Relaxed structures from a DFT study of a Ge vacancy near the interface of pseudomorphic Ge on Si(001)

They can include metastable forms and reference structures, such as a clean host or a free molecule. Learned potentials proposed many of the starting structures, and made any amorphous part.

A periodic cell (Ge239Si240, charge -1, net moment 1 μB), relaxed in HSE06:
479
Lattice="12.174 12.174 0 -12.174 12.174 0 0 0 33.8162" pbc="T T T"
Ge -0.611 1.826 0.702
Ge 3.042 3.043 0.703
Ge -1.828 5.478 0.703
Ge 1.825 6.696 0.702
Ge -6.697 7.912 0.703
Ge 5.478 7.914 0.703
Ge -3.045 9.13 0.701
Ge 9.131 9.131 0.702
Ge 0.609 10.348 0.699
Ge -7.914 11.563 0.703
Ge 4.26 11.568 0.703
Ge -4.263 12.783 0.699
Ge 7.913 12.785 0.703
Ge -0.609 14.001 0.701
Ge 3.043 15.219 0.703
Ge -5.479 16.435 0.702
Ge 6.696 16.438 0.703
Ge -1.826 17.653 0.703
Ge 1.825 18.867 0.703
Ge 0.608 22.52 0.703
Ge -0.002 0 2.167
Ge -1.221 3.651 2.169
Ge 2.434 4.869 2.168
Ge -6.089 6.088 2.171
Ge 6.087 6.088 2.168
Ge -2.437 7.304 2.168
Ge 1.216 8.523 2.166
Ge -7.305 9.736 2.17
Ge 4.869 9.742 2.167
Ge -3.656 10.956 2.164
Ge 8.522 10.958 2.167
Ge 0.002 12.175 2.164
Ge -8.523 13.389 2.167
Ge 3.652 13.395 2.17
Ge -4.87 14.608 2.166
Ge 7.305 14.613 2.169
Ge -1.216 15.827 2.168
Ge 2.435 17.043 2.171
Ge -2.433 19.48 2.169
Ge 1.215 20.692 2.168
Ge -3.045 3.043 3.635
Ge 0.606 4.259 3.628
Ge 4.26 5.479 3.629
Ge -4.262 6.695 3.633
Ge -0.611 7.914 3.627
Ge 3.042 9.135 3.626
Ge -5.477 10.342 3.63
Ge 6.696 10.352 3.628
Ge -1.827 11.566 3.619
Ge 10.347 11.566 3.63
Ge -10.349 12.78 3.628
Ge 1.823 12.789 3.63
Ge -6.695 13.996 3.626
Ge 5.479 14.008 3.629
Ge -3.043 15.217 3.627
Ge 0.609 16.436 3.633
Ge 4.26 17.653 3.635
Ge -4.259 18.872 3.628
Ge -0.609 20.088 3.635
Ge 3.041 21.297 3.629
Ge 1.214 2.431 5.089
Ge -3.655 4.87 5.097
Ge -0.002 6.087 5.088
Ge 3.651 7.309 5.086
Ge -4.868 8.519 5.1
Ge 7.306 8.526 5.089
Ge -1.225 9.743 5.084
Ge -9.745 10.948 5.087
Ge 2.433 10.962 5.089
Ge -6.086 12.169 5.089
Ge 6.091 12.183 5.087
Ge -2.429 13.388 5.084
Ge 9.738 13.388 5.097
Ge 1.214 14.612 5.1
Ge -7.305 15.822 5.087
Ge 4.867 15.828 5.1
Ge -3.651 17.044 5.088
Ge 0.002 18.261 5.097
Ge 3.653 19.477 5.1
Ge -1.217 21.917 5.097
Ge 3.041 3.041 6.548
Ge 1.824 6.699 6.547
Ge 5.479 7.917 6.547
Ge 0.597 10.36 6.543
Ge -7.917 11.55 6.543
Ge 4.263 11.581 6.543
Ge -4.251 12.771 6.543
Ge -5.478 16.432 6.547
Ge -0.609 1.821 6.558
Ge -1.826 5.48 6.556
Ge -6.693 7.908 6.565
Ge -3.038 9.126 6.562
Ge 9.129 9.137 6.558
Ge 7.912 12.78 6.563
Ge -0.616 14.005 6.562
Ge 3.039 15.223 6.565
Ge 6.695 16.434 6.565
Ge -1.827 17.651 6.556
Ge 1.825 18.872 6.565
Ge 0.608 22.525 6.563
Ge 0.001 0.002 8.033
Ge -1.218 3.651 8.013
Ge 2.441 4.873 8.005
Ge -6.082 6.084 8.033
Ge 6.079 6.084 8.005
Ge -2.423 7.303 8.029
Ge 1.205 8.534 7.995
Ge -7.306 9.737 8.023
Ge 4.877 9.757 7.996
Ge -3.649 10.953 8.022
Ge 8.52 10.956 8.033
Ge -0.005 12.178 8.022
Ge -8.531 13.374 7.996
Ge 3.653 13.394 8.023
Ge -4.859 14.597 7.995
Ge 7.306 14.607 8.027
Ge -1.23 15.828 8.029
Ge 2.429 17.047 8.033
Ge -2.436 19.48 8.012
Ge 1.214 20.699 8.027
Ge 3.034 9.167 9.43
Ge -6.688 13.964 9.43
Ge -3.036 3.043 9.486
Ge 0.613 4.265 9.465
Ge 4.26 5.479 9.475
Ge -4.248 6.693 9.494
Ge -0.59 7.915 9.491
Ge -9.134 9.137 9.491
Ge -5.477 10.343 9.484
Ge 6.687 10.338 9.491
Ge -1.827 11.566 9.492
Ge 10.347 11.566 9.498
Ge -10.341 12.793 9.491
Ge 1.824 12.788 9.484
Ge 5.48 13.994 9.491
Ge -3.063 15.216 9.491
Ge 0.595 16.438 9.494
Ge 4.26 17.653 9.496
Ge -4.267 18.867 9.465
Ge -0.618 20.088 9.486
Ge 1.238 2.463 10.944
Ge 0.036 6.082 10.945
Ge 3.637 7.354 10.877
Ge 7.283 8.494 10.944
Ge 2.439 10.961 10.941
Ge -6.093 12.171 10.941
Ge -7.291 15.777 10.877
Ge -3.69 17.049 10.945
Ge -3.622 4.869 10.958
Ge -4.87 8.52 10.951
Ge -1.208 9.739 10.956
Ge -9.747 10.963 10.957
Ge 6.093 12.168 10.957
Ge -2.446 13.392 10.956
Ge 9.759 13.405 10.959
Ge 1.216 14.611 10.951
Ge 4.881 15.824 10.955
Ge -0.031 18.262 10.958
Ge 3.639 19.481 10.955
Ge -1.239 21.901 10.959
Ge -0.574 1.85 12.415
Ge 3.079 3.093 12.393
Ge -1.782 5.488 12.416
Ge 1.887 6.682 12.393
Ge -6.705 7.923 12.412
Ge 5.441 7.864 12.393
Ge -3.044 9.138 12.413
Ge 9.094 9.108 12.416
Ge 0.63 10.33 12.418
Ge 4.269 11.539 12.418
Ge -7.922 11.592 12.418
Ge -4.284 12.802 12.418
Ge 7.93 12.785 12.412
Ge -0.61 13.994 12.413
Ge 3.051 15.209 12.412
Ge -5.541 16.449 12.393
Ge 6.717 16.442 12.412
Ge -1.871 17.643 12.416
Ge 1.803 18.863 12.412
Ge 0.59 22.52 12.412
Ge 0.008 0.009 13.874
Ge -0.999 3.729 13.884
Ge 2.95 5.043 13.862
Ge 5.569 5.914 13.862
Ge -6.082 6.095 13.869
Ge -2.415 7.314 13.872
Ge 1.267 8.496 13.871
Ge -7.345 9.747 13.87
Ge 4.852 9.688 13.871
Ge 8.512 10.948 13.874
Ge -3.672 10.967 13.869
Ge 0.018 12.164 13.869
Ge -8.506 13.443 13.871
Ge 3.691 13.384 13.87
Ge -4.921 14.635 13.871
Ge 7.397 14.638 13.873
Ge -1.239 15.817 13.872
Ge 2.429 17.036 13.869
Ge -2.654 19.403 13.884
Ge 1.124 20.667 13.873
Ge -2.906 3.099 15.315
Ge 0.946 4.375 15.309
Ge -4.257 6.727 15.324
Ge -0.575 7.907 15.325
Ge 6.68 10.321 15.323
Ge -5.525 10.414 15.331
Ge -1.827 11.566 15.324
Ge 10.347 11.566 15.322
Ge 1.872 12.717 15.331
Ge -10.334 12.81 15.323
Ge 5.539 14.01 15.32
Ge -3.079 15.224 15.325
Ge 0.603 16.404 15.324
Ge 4.26 17.653 15.323
Ge -4.6 18.756 15.309
Ge -0.748 20.032 15.315
Ge 2.981 21.295 15.32
Ge 3.119 8.913 15.381
Ge -6.773 14.218 15.381
Ge 3.792 6.889 16.73
Ge -7.446 16.243 16.73
Ge 1.289 2.479 16.797
Ge -3.621 4.894 16.781
Ge 0.086 6.1 16.797
Ge 7.231 8.478 16.797
Ge -4.885 8.566 16.781
Ge -1.206 9.735 16.783
Ge 2.48 10.841 16.77
Ge -9.752 10.968 16.783
Ge 6.098 12.164 16.783
Ge -6.134 12.29 16.77
Ge -2.448 13.396 16.782
Ge 9.766 13.409 16.783
Ge 1.231 14.565 16.781
Ge 4.884 15.825 16.782
Ge -3.74 17.031 16.797
Ge -0.033 18.238 16.781
Ge 3.636 19.48 16.782
Ge -1.246 21.896 16.783
Si -0.574 1.854 18.171
Si -1.779 5.483 18.172
Si 1.903 6.705 18.211
Si -6.704 7.923 18.183
Si 5.414 7.873 18.21
Si -3.041 9.138 18.184
Si 9.094 9.104 18.171
Si 0.627 10.334 18.189
Si 4.267 11.545 18.187
Si -7.92 11.586 18.187
Si -4.281 12.797 18.189
Si 7.926 12.788 18.178
Si -0.613 13.993 18.184
Si 3.05 15.209 18.183
Si -9.068 15.258 18.21
Si -5.557 16.426 18.211
Si 6.716 16.439 18.179
Si -1.875 17.648 18.172
Si 1.804 18.866 18.179
Si 0.594 22.517 18.178
Si 0.006 0.01 19.525
Si -1.207 3.658 19.542
Si -6.081 6.092 19.529
Si -2.416 7.306 19.527
Si 1.237 8.516 19.549
Si 4.864 9.723 19.549
Si -7.306 9.752 19.533
Si 8.514 10.947 19.525
Si -3.658 10.964 19.533
Si 0.004 12.167 19.533
Si -8.518 13.408 19.549
Si 3.652 13.379 19.533
Si -4.89 14.615 19.549
Si 7.309 14.609 19.535
Si -1.238 15.825 19.527
Si 2.427 17.04 19.529
Si -2.447 19.474 19.542
Si 1.211 20.697 19.535
Si 2.42 4.866 19.577
Si -6.074 18.265 19.577
Si -3.039 3.044 20.892
Si 0.603 4.26 20.924
Si 4.26 5.479 20.915
Si -4.249 6.695 20.884
Si -0.599 7.915 20.898
Si -9.133 9.136 20.891
Si 3.043 9.139 20.917
Si -5.478 10.349 20.897
Si 6.693 10.345 20.896
Si -1.827 11.566 20.892
Si 10.347 11.566 20.879
Si -10.347 12.786 20.896
Si 1.825 12.782 20.897
Si -6.697 13.992 20.917
Si 5.479 13.996 20.891
Si -3.054 15.216 20.898
Si 0.596 16.436 20.884
Si 4.26 17.653 20.884
Si -4.256 18.871 20.924
Si -0.615 20.087 20.892
Si -3.651 4.87 22.25
Si -4.864 8.52 22.247
Si 9.738 13.387 22.247
Si 1.211 14.612 22.247
Si 4.867 15.826 22.245
Si -0.003 18.261 22.25
Si 3.653 19.48 22.245
Si -1.218 21.918 22.247
Si 1.212 2.428 22.265
Si -0.007 6.091 22.267
Si 3.652 7.306 22.268
Si 7.308 8.529 22.265
Si -1.219 9.74 22.253
Si -9.742 10.959 22.254
Si 2.432 10.963 22.266
Si -6.086 12.168 22.266
Si 6.088 12.173 22.254
Si -2.435 13.391 22.253
Si -7.306 15.825 22.268
Si -3.647 17.04 22.267
Si -0.614 1.819 23.616
Si 3.041 3.04 23.62
Si -1.832 5.481 23.618
Si 1.823 6.698 23.62
Si -6.694 7.912 23.605
Si 5.479 7.917 23.62
Si -3.044 9.131 23.612
Si 9.134 9.138 23.616
Si 0.604 10.351 23.616
Si -7.916 11.561 23.616
Si 4.262 11.57 23.616
Si -4.258 12.78 23.616
Si 7.913 12.784 23.61
Si -0.61 14 23.612
Si 3.04 15.22 23.605
Si -5.477 16.433 23.62
Si 6.694 16.435 23.605
Si -1.822 17.651 23.618
Si 1.826 18.87 23.605
Si 0.607 22.521 23.61
Si -1.221 3.65 24.97
Si 2.432 4.869 24.974
Si -6.088 6.086 24.965
Si 6.088 6.088 24.974
Si -2.439 7.306 24.973
Si 1.214 8.525 24.974
Si -7.305 9.735 24.968
Si 4.869 9.743 24.974
Si -3.652 10.955 24.973
Si 8.523 10.961 24.973
Si -0.002 12.176 24.973
Si 12.171 12.17 24.973
Si -8.523 13.388 24.974
Si 3.651 13.397 24.968
Si -4.868 14.607 24.974
Si 7.304 14.611 24.966
Si -1.214 15.825 24.973
Si 2.434 17.045 24.965
Si -2.433 19.481 24.97
Si 1.216 20.694 24.966
Si -3.046 3.044 26.328
Si 0.605 4.26 26.329
Si 4.26 5.479 26.329
Si -4.265 6.697 26.328
Si -0.612 7.914 26.33
Si 3.042 9.133 26.33
Si -5.48 10.347 26.328
Si 6.696 10.351 26.33
Si -1.827 11.566 26.331
Si 10.347 11.566 26.333
Si -10.35 12.781 26.33
Si 1.826 12.784 26.328
Si -6.696 13.998 26.33
Si 5.478 14.004 26.326
Si -3.042 15.217 26.33
Si 0.611 16.434 26.328
Si 4.26 17.653 26.324
Si -4.259 18.872 26.329
Si -0.608 20.087 26.328
Si 3.042 21.302 26.326
Si 1.215 2.434 27.686
Si -3.654 4.871 27.685
Si -0.002 6.087 27.686
Si 3.651 7.305 27.686
Si -4.873 8.522 27.686
Si 7.305 8.523 27.686
Si -1.218 9.74 27.688
Si -9.74 10.954 27.685
Si 2.435 10.959 27.687
Si -6.088 12.173 27.687
Si 6.086 12.177 27.685
Si -2.435 13.391 27.688
Si 9.738 13.393 27.687
Si 1.219 14.609 27.686
Si -7.305 15.826 27.686
Si 4.87 15.828 27.684
Si -3.652 17.045 27.686
Si 0 18.26 27.685
Si 3.651 19.477 27.684
Si -1.218 21.912 27.687
Si -0.61 1.827 29.045
Si 3.042 3.044 29.043
Si -1.828 5.479 29.044
Si 1.825 6.696 29.043
Si -6.698 7.913 29.043
Si 5.478 7.914 29.043
Si -3.045 9.131 29.044
Si 9.13 9.13 29.045
Si 0.609 10.349 29.045
Si -7.915 11.564 29.044
Si 4.261 11.567 29.044
Si -4.262 12.783 29.045
Si 7.912 12.784 29.044
Si -0.608 14 29.044
Si 3.045 15.218 29.043
Si -5.479 16.435 29.043
Si 6.694 16.436 29.043
Si -1.826 17.652 29.044
Si 1.826 18.869 29.043
Si 0.608 22.521 29.044
Si -0.001 0 30.401
Si -1.219 3.653 30.402
Si 2.434 4.87 30.401
Si -6.089 6.088 30.401
Si 6.087 6.087 30.401
Si -2.436 7.305 30.401
Si 1.217 8.522 30.401
Si -7.307 9.739 30.402
Si 4.87 9.74 30.401
Si -3.654 10.957 30.402
Si 8.521 10.957 30.401
Si 0 12.175 30.402
Si -8.524 13.391 30.401
Si 3.653 13.393 30.402
Si -4.871 14.609 30.401
Si 7.303 14.61 30.401
Si -1.218 15.826 30.401
Si 2.435 17.043 30.401
Si -2.435 19.478 30.402
Si 1.217 20.695 30.401
Si -3.045 3.045 31.76
Si 0.608 4.262 31.76
Si 4.26 5.479 31.76
Si -4.262 6.697 31.759
Si -0.609 7.913 31.76
Si -9.132 9.13 31.761
Si 3.044 9.131 31.759
Si -5.48 10.348 31.76
Si 6.695 10.349 31.761
Si -1.827 11.566 31.759
Si 10.347 11.566 31.76
Si -10.349 12.782 31.761
Si 1.826 12.784 31.76
Si -6.698 14.001 31.759
Si 5.478 14.002 31.761
Si -3.044 15.218 31.76
Si 0.608 16.435 31.759
Si 4.26 17.653 31.76
Si -4.261 18.87 31.76
Si -0.609 20.087 31.76
Si 1.216 2.435 33.113
Si -3.653 4.871 33.112
Si -0.001 6.087 33.114
Si 3.652 7.305 33.113
Si -4.871 8.522 33.113
Si 7.304 8.522 33.113
Si -1.218 9.739 33.112
Si -9.741 10.956 33.114
Si 2.436 10.957 33.111
Si -6.09 12.174 33.111
Si 6.087 12.176 33.114
Si -2.436 13.392 33.112
Si 9.738 13.392 33.112
Si 1.218 14.61 33.113
Si -7.306 15.826 33.113
Si 4.87 15.827 33.114
Si -3.653 17.044 33.114
Si 0 18.26 33.112
Si 3.651 19.478 33.114
Si -1.218 21.913 33.112
